| formula | case | method | remark | result |
|---|---|---|---|---|
| interstitial O2 in a-InGaZnO with In:Ga:Zn = 1:1:2 | at a site beside a void where it rests at charge 0 as a triplet O2 molecule, with O bonded to Zn at 2.38 Å, Zn at 2.41 Å, and O bonded to no metal | r²SCAN | a learned potential made the glass; not checked against measurements, and a related check on crystals missed; one site in one model | effective correlation energy U -0.16 eV |
| interstitial O near the interface of HfO2/SiO2 on Si(110) | interface 1: SiO2/top Si(110) face, depth into amorphous SiO2: 1.1 Å, bonded neighbors: 2 Si (charge 0), 2 Si (charge -2) | r²SCAN | one site in one model; its rebonding leaves an atom further out short of a bond; the defect moves or rebonds away from this site; the same calculation in HSE06 missed its lab check | effective correlation energy U (charge -1) -4.08 eV |